Li2Ti3Pd2AgIn3 (Imm2), (001) surface by DFT-r2SCAN (remark: may be polar) -> surface energy γ 1.39 J m⁻²